Calculated properties

transition-state theory on rev-vdW-DF2//r²SCAN+rVV10 run on pristine amorphous HfO₂, reaction HfCl4 → HfCl3* + Cl*, 1.19 nm² cell, gas at 10 Pa (remark: this method missed its lab check on sticking probabilities; an unconfirmed saddle; one patch of a glass that a learned potential made; other bonds change too; with estimated vibrations) finished: log10(k_−1/s⁻¹) for the reverse step at 250 °C = 9.9
transition-state theory on r²SCAN+rVV10 run on bare Ru(0001), reaction RuCpEt(CO)2 → C9H9O2Ru* + H* (by C-H scission; RuCpEt(CO)2 = dicarbonyl(cyclopentadienyl)(ethyl)ruthenium) at a full inhibitor layer of acetic acid (bound by AcOH → C2H3O2* + ½ H2; 7.6 per nm²), less one molecule per cell,, 1.57 nm² cell, gas at 10 Pa (remark: not checked against measurements; a product has no bond to the surface, and might desorb; other bonds change too; with estimated vibrations) finished: log10(k_−1/s⁻¹) for the reverse step at 250 °C = 10.5
transition-state theory on rev-vdW-DF2//r²SCAN+rVV10 run on bare TiN(100) surface, reaction [C4H9S]* + MoOF4 → F* + [C4H9S]MoOF3* at a full inhibitor layer of butanethiol (bound by BuSH → C4H9S* + ½ H2; 5.6 per nm²), 1.78 nm² cell, gas at 10 Pa (remark: not checked against measurements; from a constrained structure, not a true saddle; in the adsorbed product the ligand only bridges to the surface; other bonds change too; the reference layer relaxed to a lower form; the top may be a constrained point on the way into the layer; with estimated vibrations) finished: log10(k_−1/s⁻¹) for the reverse step at 400 °C = 2.8
transition-state theory on optB88-vdW//r²SCAN+rVV10 run on bare W(110), reaction Ta(NMe2)5 → Ta(NMe2)4* + NMe2* (Ta(NMe2)5 = pentakis(dimethylamido)tantalum) at a full inhibitor layer of bis(dimethylamino)dimethylsilane (bound by SiMe2(NMe2)2 → SiC4H12N* + C2H6N*; 1.3 per nm²), less one molecule per cell,, 1.48 nm² cell, gas at 10 Pa (remark: not checked against measurements; with estimated vibrations) finished: log10(k_−1/s⁻¹) for the reverse step at 250 °C = -4.0, log10 of the reaction probability per surface collision at 250 °C = -9.5
transition-state theory on rev-vdW-DF2//r²SCAN+rVV10 run on amorphous Al2O3 with 7.2 OH per nm², reaction O-H* + MoOCl4 → O-MoOCl3* + HCl at a full inhibitor layer of acetylacetone (enol) (bound by Hacac + OH* → C5H7O2* + H2O; 3.6 per nm²), 1.11 nm² cell, gas at 10 Pa (remark: not checked against measurements; a product has no bond to the surface, and might desorb; from a constrained structure, not a true saddle; one patch of a glass that a learned potential made; the slab has a lower form; with estimated vibrations) finished: log10(k_−1/s⁻¹) for the reverse step at 400 °C = 11.2
transition-state theory on rev-vdW-DF2//r²SCAN+rVV10 run on amorphous SiO2 with 4.1 OH per nm², reaction O-H* + HfCp(NMe2)3 → O-Hf(C5H5)(NMe2)2* + HNMe2 (HfCp(NMe2)3 = (cyclopentadienyl)tris(dimethylamido)hafnium) at a full inhibitor layer of bis(dimethylamino)dimethylsilane (bound by SiMe2(NMe2)2 + H* → SiC4H12N* + C2H7N; 2.1 per nm²), 1.45 nm² cell, gas at 10 Pa (remark: not checked against measurements; an unconfirmed saddle; includes a rearrangement of the surface; one patch of a glass that a learned potential made; the slab has a lower form; with estimated vibrations) finished: log10(k_−1/s⁻¹) for the reverse step at 250 °C = 6.5
transition-state theory on rev-vdW-DF2//r²SCAN+rVV10 run on pristine Cu(111), reaction HfCp(NMe2)3 → C11H22HfN3* + H* (by C-H scission; HfCp(NMe2)3 = (cyclopentadienyl)tris(dimethylamido)hafnium) at a full inhibitor layer of pyridine (bound by pyridine → C5H4N* + ½ H2; 4.7 per nm²), less one molecule per cell,, 1.48 nm² cell, gas at 10 Pa (remark: not checked against measurements; a product has no bond to the surface, and might desorb; with estimated vibrations) finished: log10(k_−1/s⁻¹) for the reverse step at 250 °C = 9.6
transition-state theory on rev-vdW-DF2//r²SCAN+rVV10 run on pristine Mo(110), reaction Mo(MeCp)(CO)2(NO) → O* + C8H7MoNO2* (Mo(MeCp)(CO)2(NO) = dicarbonyl(methylcyclopentadienyl)(nitrosyl)molybdenum) at a full inhibitor layer of acetylacetone (enol) (bound by Hacac → C5H7O2* + ½ H2; 3.3 per nm²), 1.54 nm² cell, gas at 10 Pa (remark: not checked against measurements; a higher saddle may lie on the way; a spectator ligand has slipped on or left its metal; the inhibitors move aside, over an unknown barrier; with estimated vibrations) finished: log10(k_−1/s⁻¹) for the reverse step at 250 °C = -11.5